DFT results

Compound; Space group; Method; Result; experiment
Pt-Cd compound PtCd4; Im-3m, No. 229; r2SCAN; mean atomic volume 24 Å³/atom; -
MnICl; C2/m, No. 12; r²SCAN+U; "maximum local moment m_max 4.49 Bohr magnetons; saturation magnetization 0.00 T; energy of the lowest non-ferromagnetic order relative to the ferromagnetic state -2 meV per magnetic atom"; -
PbGeF6; Fm-3m, No. 225; r2SCAN; net spin moment 0.0 μB per atom; -
Co-Ni compound CoNi7; P4/mmm, No. 123; PBE; calculated band-gap energy 0.0 eV; -
ReTeS; F-43m, No. 216; r2SCAN; bulk modulus 80 GPa; -
PmCuSi; I41md; r2SCAN; "D_calc 6.58 g/cm3; formation energy with respect to competing phases 27 meV atom⁻¹; N(EF) 0.68 per eV per atom"; -
Pd3Zn; Pm-3m; r2SCAN; "D_calc 11.00 g/cm3; formation energy with respect to competing phases 44 meV atom⁻¹; cohesive energy 3.76 eV/atom; N(EF) 1.00 per eV per atom"; -
sodium manganese phosphide NaMnP; P4/nmm, No. 129; r²SCAN+rVV10; "maximum local moment m_max 3.73 Bohr magnetons; saturation magnetization 0.00 T; energy of the lowest non-ferromagnetic order relative to the ferromagnetic state -546 meV per magnetic atom"; ordered moment 3.65 μB (PbFCl type, for Mn, extrapolated to 0 K)
ZnB2S4; I-4, No. 82; r²SCAN, on the structure from r²SCANh, of the electrons alone, at long wavelengths; "index of refraction computed with r²SCAN 2.472; birefringence Δn (r2SCAN) 0.033"; -
vanadium phosphorus trisulfide (VPS3); C2/m, No. 12; HSE06+D3; "calculated minimum direct band gap 3.20 eV; D_calc 3.23 g/cm3"; -
CuCrF6; P-31c; r²SCAN+U; formation energy per atom -2.4 eV/atom; -
cobalt palladium oxide CoPd2O4; Imma, No. 74; r²SCAN+U; formation energy per atom -0.7 eV/atom; -
MnSiB; Pnma, No. 62; r2SCAN; net spin moment 0.0 μB per atom; -
Cs2NaAcCl6; Fm-3m; HSE06; formation energy per atom -2.3 eV/atom; -
NaFe(SeO3)2; P2_1/c, No. 14; r2SCAN; "maximum local moment m_max 3.95 Bohr magnetons; saturation magnetization 0.00 T; energy of the lowest non-ferromagnetic order relative to the ferromagnetic state -9 meV per magnetic atom"; -
neptunium iron silicide NpFeSi2; Cmcm, No. 63; r2SCAN; "maximum local moment m_max 3.56 Bohr magnetons; saturation magnetization 0.00 T; magnitude of the spin polarization at the Fermi level 0.0 %"; -